Computed values

compound & space group & functional & result \\
\hline
TbAl$_2$Si$_2$ & P$\bar{3}$m1 & r²SCAN & Drude plasma energy ħΩ_p 4.78 eV; root-mean-square Fermi velocity 7.66 ×10⁵ m/s; ρ$_{0λ}$ product 17.6 ×10⁻¹⁶ Ω m²; minimum plasma frequency 1.74 eV; highest plasma frequency ω$_p$ in any direction 5.73 eV; electrical resistivity times electron mean free path (ρ·λ) for transport along the best axis 12.5 ×10⁻¹⁶ Ω m² \\
Ag3In4 & P-3 & r²SCAN & Drude plasma energy ħΩ_p 5.19 eV; root-mean-square Fermi velocity 8.71 ×10⁵ m/s; ρ$_{0λ}$ product 17.1 ×10⁻¹⁶ Ω m²; minimum plasma frequency 4.85 eV; highest plasma frequency ω$_p$ in any direction 5.82 eV; electrical resistivity times electron mean free path (ρ·λ) for transport along the best axis 13.9 ×10⁻¹⁶ Ω m² \\
Ce$_3$PrNd$_2$N$_6$ & C2/m & r²SCAN & Drude plasma energy ħΩ_p 2.40 eV; root-mean-square Fermi velocity 2.66 ×10⁵ m/s; ρ$_{0λ}$ product 26.6 ×10⁻¹⁶ Ω m²; minimum plasma frequency 1.91 eV; highest plasma frequency ω$_p$ in any direction 2.63 eV; electrical resistivity times electron mean free path (ρ·λ) for transport along the best axis 22.7 ×10⁻¹⁶ Ω m² \\
Ag2Au9Sn & P4/mmm & r²SCAN & Drude plasma energy ħΩ_p 6.72 eV; root-mean-square Fermi velocity 9.87 ×10⁵ m/s; ρ$_{0λ}$ product 11.2 ×10⁻¹⁶ Ω m²; minimum plasma frequency 6.51 eV; highest plasma frequency ω$_p$ in any direction 6.83 eV; electrical resistivity times electron mean free path (ρ·λ) for transport along the best axis 10.9 ×10⁻¹⁶ Ω m² \\
CoNi$_2$Pt$_6$ & P$\bar{1}$ & r²SCAN & Drude plasma energy ħΩ_p 4.51 eV; root-mean-square Fermi velocity 3.42 ×10⁵ m/s; ρ$_{0λ}$ product 10.0 ×10⁻¹⁶ Ω m²; minimum plasma frequency 4.16 eV; highest plasma frequency ω$_p$ in any direction 4.86 eV; electrical resistivity times electron mean free path (ρ·λ) for transport along the best axis 9.09 ×10⁻¹⁶ Ω m² \\
La$_6$BiAs$_3$Te$_2$ & C2/m & r²SCAN+rVV10 & Drude plasma energy ħΩ_p 3.23 eV; root-mean-square Fermi velocity 5.84 ×10⁵ m/s; ρ$_{0λ}$ product 28.2 ×10⁻¹⁶ Ω m²; minimum plasma frequency 3.01 eV; highest plasma frequency ω$_p$ in any direction 3.37 eV; electrical resistivity times electron mean free path (ρ·λ) for transport along the best axis 26.1 ×10⁻¹⁶ Ω m² \\
SrIrCuGe$_2$ & I$\bar{4}$m2 & r²SCAN & Drude plasma energy ħΩ_p 4.92 eV; root-mean-square Fermi velocity 6.32 ×10⁵ m/s; ρ$_{0λ}$ product 13.5 ×10⁻¹⁶ Ω m²; minimum plasma frequency 4.76 eV; highest plasma frequency ω$_p$ in any direction 4.99 eV; electrical resistivity times electron mean free path (ρ·λ) for transport along the best axis 12.8 ×10⁻¹⁶ Ω m² \\
Ni2PtAu & P4/nmm & r²SCAN & Drude plasma energy ħΩ_p 5.80 eV; root-mean-square Fermi velocity 4.57 ×10⁵ m/s; ρ$_{0λ}$ product 8.96 ×10⁻¹⁶ Ω m²; minimum plasma frequency 5.26 eV; highest plasma frequency ω$_p$ in any direction 6.06 eV; electrical resistivity times electron mean free path (ρ·λ) for transport along the best axis 7.76 ×10⁻¹⁶ Ω m² \\
Ba$_2$AuS$_3$ & Immm & r²SCAN+rVV10 & Drude plasma energy ħΩ_p 2.93 eV; root-mean-square Fermi velocity 11.2 ×10⁵ m/s; ρ$_{0λ}$ product 63.9 ×10⁻¹⁶ Ω m²; minimum plasma frequency 0.28 eV; highest plasma frequency ω$_p$ in any direction 5.06 eV; electrical resistivity times electron mean free path (ρ·λ) for transport along the best axis 21.5 ×10⁻¹⁶ Ω m² \\
YSc$_3$Zn$_4$ & P4/mmm & r²SCAN & Drude plasma energy ħΩ_p 3.84 eV; root-mean-square Fermi velocity 3.71 ×10⁵ m/s; ρ$_{0λ}$ product 13.3 ×10⁻¹⁶ Ω m²; minimum plasma frequency 3.40 eV; highest plasma frequency ω$_p$ in any direction 4.04 eV; electrical resistivity times electron mean free path (ρ·λ) for transport along the best axis 12.4 ×10⁻¹⁶ Ω m² \\
TmIn$_3$ & Pm$\bar{3}$m & r²SCAN & Drude plasma energy ħΩ_p 6.66 eV; root-mean-square Fermi velocity 9.24 ×10⁵ m/s; ρ$_{0λ}$ product 11.1 ×10⁻¹⁶ Ω m² \\
BaCuAl$_6$ & P4/mmm & r²SCAN & Drude plasma energy ħΩ_p 4.47 eV; root-mean-square Fermi velocity 7.17 ×10⁵ m/s; ρ$_{0λ}$ product 19.4 ×10⁻¹⁶ Ω m²; minimum plasma frequency 3.13 eV; highest plasma frequency ω$_p$ in any direction 5.01 eV; electrical resistivity times electron mean free path (ρ·λ) for transport along the best axis 15.6 ×10⁻¹⁶ Ω m² \\
Ca$_6$Cu$_2$Sn$_7$ & C2/m & r²SCAN & Drude plasma energy ħΩ_p 3.52 eV; root-mean-square Fermi velocity 6.89 ×10⁵ m/s; ρ$_{0λ}$ product 30.0 ×10⁻¹⁶ Ω m²; minimum plasma frequency 0.90 eV; highest plasma frequency ω$_p$ in any direction 4.49 eV; electrical resistivity times electron mean free path (ρ·λ) for transport along the best axis 17.0 ×10⁻¹⁶ Ω m² \\
Cr$_4$N & I4$_1$md & r²SCAN & Drude plasma energy ħΩ_p 2.58 eV; root-mean-square Fermi velocity 2.68 ×10⁵ m/s; ρ$_{0λ}$ product 21.7 ×10⁻¹⁶ Ω m²; minimum plasma frequency 1.70 eV; highest plasma frequency ω$_p$ in any direction 2.92 eV; electrical resistivity times electron mean free path (ρ·λ) for transport along the best axis 17.7 ×10⁻¹⁶ Ω m² \\
VRuAs & P$\bar{6}$2m & r²SCAN & Drude plasma energy ħΩ_p 1.98 eV; root-mean-square Fermi velocity 1.97 ×10⁵ m/s; ρ$_{0λ}$ product 28.4 ×10⁻¹⁶ Ω m²; minimum plasma frequency 1.51 eV; highest plasma frequency ω$_p$ in any direction 2.67 eV; electrical resistivity times electron mean free path (ρ·λ) for transport along the best axis 19.3 ×10⁻¹⁶ Ω m² \\
CaAg$_5$In$_2$ & Immm & r²SCAN & Drude plasma energy ħΩ_p 5.97 eV; root-mean-square Fermi velocity 8.66 ×10⁵ m/s; ρ$_{0λ}$ product 12.9 ×10⁻¹⁶ Ω m²; minimum plasma frequency 5.78 eV; highest plasma frequency ω$_p$ in any direction 6.32 eV; electrical resistivity times electron mean free path (ρ·λ) for transport along the best axis 11.4 ×10⁻¹⁶ Ω m² \\
CaY$_{12}$Ni$_6$ & Im$\bar{3}$ & r²SCAN & Drude plasma energy ħΩ_p 1.29 eV; root-mean-square Fermi velocity 1.33 ×10⁵ m/s; ρ$_{0λ}$ product 41.8 ×10⁻¹⁶ Ω m²; transport spin polarization P$_t$ 13 % \\
ordered Ni$_3$Ge$_{0.5}$Si$_{0.5}$ & P4/mmm & r²SCAN & Drude plasma energy ħΩ_p 5.02 eV; root-mean-square Fermi velocity 4.52 ×10⁵ m/s; ρ$_{0λ}$ product 9.42 ×10⁻¹⁶ Ω m²; minimum plasma frequency 4.19 eV; highest plasma frequency ω$_p$ in any direction 6.36 eV; electrical resistivity times electron mean free path (ρ·λ) for transport along the best axis 5.94 ×10⁻¹⁶ Ω m² \\
LiSr$_3$Cd & Cmcm & r²SCAN & Drude plasma energy ħΩ_p 3.13 eV; root-mean-square Fermi velocity 3.72 ×10⁵ m/s; ρ$_{0λ}$ product 20.5 ×10⁻¹⁶ Ω m²; minimum plasma frequency 2.74 eV; highest plasma frequency ω$_p$ in any direction 3.32 eV; electrical resistivity times electron mean free path (ρ·λ) for transport along the best axis 18.4 ×10⁻¹⁶ Ω m² \\
La$_3$Ni$_2$In$_3$ & C2/m & r²SCAN & Drude plasma energy ħΩ_p 2.03 eV; root-mean-square Fermi velocity 2.62 ×10⁵ m/s; ρ$_{0λ}$ product 34.8 ×10⁻¹⁶ Ω m²; minimum plasma frequency 1.64 eV; highest plasma frequency ω$_p$ in any direction 2.20 eV; electrical resistivity times electron mean free path (ρ·λ) for transport along the best axis 28.9 ×10⁻¹⁶ Ω m² \\
ordered Mg$_{0.2}$Zn$_{0.8}$Au & P4/mmm & r²SCAN & Drude plasma energy ħΩ_p 8.37 eV; root-mean-square Fermi velocity 13.7 ×10⁵ m/s; ρ$_{0λ}$ product 9.86 ×10⁻¹⁶ Ω m²; minimum plasma frequency 7.43 eV; highest plasma frequency ω$_p$ in any direction 8.81 eV; electrical resistivity times electron mean free path (ρ·λ) for transport along the best axis 8.96 ×10⁻¹⁶ Ω m² \\
TiPd2Au & P4/mmm & r²SCAN & Drude plasma energy ħΩ_p 4.12 eV; root-mean-square Fermi velocity 4.46 ×10⁵ m/s; ρ$_{0λ}$ product 14.1 ×10⁻¹⁶ Ω m²; minimum plasma frequency 4.04 eV; highest plasma frequency ω$_p$ in any direction 4.16 eV; electrical resistivity times electron mean free path (ρ·λ) for transport along the best axis 13.1 ×10⁻¹⁶ Ω m² \\
barium monofluoride & R$\bar{3}$m & r²SCAN & Drude plasma energy ħΩ_p 1.73 eV; root-mean-square Fermi velocity 2.33 ×10⁵ m/s; ρ$_{0λ}$ product 43.8 ×10⁻¹⁶ Ω m²; minimum plasma frequency 1.64 eV; highest plasma frequency ω$_p$ in any direction 1.78 eV; electrical resistivity times electron mean free path (ρ·λ) for transport along the best axis 43.8 ×10⁻¹⁶ Ω m² \\
Ca2Zn2Ga & C2/m & r²SCAN & Drude plasma energy ħΩ_p 3.79 eV; root-mean-square Fermi velocity 4.87 ×10⁵ m/s; ρ$_{0λ}$ product 17.8 ×10⁻¹⁶ Ω m²; minimum plasma frequency 2.67 eV; highest plasma frequency ω$_p$ in any direction 4.80 eV; electrical resistivity times electron mean free path (ρ·λ) for transport along the best axis 11.4 ×10⁻¹⁶ Ω m² \\
Ta8W2Ru & C2/m & r²SCAN & Drude plasma energy ħΩ_p 5.02 eV; root-mean-square Fermi velocity 4.72 ×10⁵ m/s; ρ$_{0λ}$ product 10.1 ×10⁻¹⁶ Ω m²; minimum plasma frequency 4.69 eV; highest plasma frequency ω$_p$ in any direction 5.47 eV; electrical resistivity times electron mean free path (ρ·λ) for transport along the best axis 8.55 ×10⁻¹⁶ Ω m² \\
RhAg$_8$ & I4/mmm & r²SCAN & Drude plasma energy ħΩ_p 5.60 eV; root-mean-square Fermi velocity 7.69 ×10⁵ m/s; ρ$_{0λ}$ product 12.4 ×10⁻¹⁶ Ω m²; minimum plasma frequency 5.05 eV; highest plasma frequency ω$_p$ in any direction 5.86 eV; electrical resistivity times electron mean free path (ρ·λ) for transport along the best axis 11.7 ×10⁻¹⁶ Ω m² \\
LiMgPdSn-type MnFeCoGe & - & r²SCAN & Drude plasma energy ħΩ_p 2.04 eV; root-mean-square Fermi velocity 1.95 ×10⁵ m/s; ρ$_{0λ}$ product 25.5 ×10⁻¹⁶ Ω m²; transport spin polarization P$_t$ 69 % \\
Cr$_6$AlSi & Pm$\bar{3}$ & r²SCAN & Drude plasma energy ħΩ_p 2.79 eV; root-mean-square Fermi velocity 2.92 ×10⁵ m/s; ρ$_{0λ}$ product 19.1 ×10⁻¹⁶ Ω m² \\
LaCu$_2$In & Pmma & r²SCAN & Drude plasma energy ħΩ_p 3.49 eV; root-mean-square Fermi velocity 3.60 ×10⁵ m/s; ρ$_{0λ}$ product 15.9 ×10⁻¹⁶ Ω m²; minimum plasma frequency 3.06 eV; highest plasma frequency ω$_p$ in any direction 4.08 eV; electrical resistivity times electron mean free path (ρ·λ) for transport along the best axis 12.2 ×10⁻¹⁶ Ω m² \\
MoNi$_5$Pt$_6$ & Immm & r²SCAN & Drude plasma energy ħΩ_p 3.38 eV; root-mean-square Fermi velocity 2.86 ×10⁵ m/s; ρ$_{0λ}$ product 14.2 ×10⁻¹⁶ Ω m²; minimum plasma frequency 2.79 eV; highest plasma frequency ω$_p$ in any direction 3.73 eV; electrical resistivity times electron mean free path (ρ·λ) for transport along the best axis 11.8 ×10⁻¹⁶ Ω m² \\
BaSc$_4$Zn$_5$ & P4/mmm & r²SCAN & Drude plasma energy ħΩ_p 3.63 eV; root-mean-square Fermi velocity 3.87 ×10⁵ m/s; ρ$_{0λ}$ product 15.7 ×10⁻¹⁶ Ω m²; minimum plasma frequency 2.42 eV; highest plasma frequency ω$_p$ in any direction 4.10 eV; electrical resistivity times electron mean free path (ρ·λ) for transport along the best axis 12.2 ×10⁻¹⁶ Ω m² \\
Ta5VMo4 & P4/mmm & r²SCAN & Drude plasma energy ħΩ_p 5.27 eV; root-mean-square Fermi velocity 4.88 ×10⁵ m/s; ρ$_{0λ}$ product 9.62 ×10⁻¹⁶ Ω m²; minimum plasma frequency 4.07 eV; highest plasma frequency ω$_p$ in any direction 5.78 eV; electrical resistivity times electron mean free path (ρ·λ) for transport along the best axis 8.11 ×10⁻¹⁶ Ω m² \\